First-principles data

With DFT-PBEsol, we obtain for Li2Sc2TiRu3O12 (P1) (remark: doubtful) a volume per atom of 10 Å³ per atom.
With PET-OMAD-S (machine-learned potential), we obtain for Zn2Pd4Ca (I4/mmm, no. 139) a volume per atom of 16 Å³ per atom.
Calculations on Al6Rh2CoRu3 (Cmmm, no. 65) with BLYP yield a volume per atom of 14 Å³ per atom.
Calculations on GeSc2Te4 (I-4m2, no. 119) with DFT-r2SCAN yield a volume per atom of 29 Å³ per atom.
With DFT (LDA), we obtain for Cs2InBiI6 (Fm-3m) a volume per atom of 45 Å³ per atom.
Calculations on ZnHgS2 (I-42d, no. 122) with DFT-PBEsol yield a volume per atom of 22 Å³ per atom.
With DFT-r2SCAN, we obtain for ZrHf3O2 (C2/m, no. 12) a volume per atom of 15 Å³ per atom.
With r²SCAN+D3(BJ), we obtain for Nb5Se2 (I4/mmm, no. 139) a volume per atom of 19 Å³ per atom.
With r²SCAN+D3(BJ), we obtain for Mo2W2S2Te5Se (Cm, no. 8) a volume per atom of 23 Å³ per atom.
With r²SCAN+D3(BJ), we obtain for In2Sb2S3Te3 (Pm) a volume per atom of 27 Å³ per atom.
With PET-MAD-S 1.6 (machine-learned potential), we obtain for Ag2SiTeSe2 (Imm2) a volume per atom of 27 Å³ per atom.
Calculations on Mo10NbTa3Ti2 (Pmmm, no. 47) with DFT-PBEsol yield a volume per atom of 16 Å³ per atom.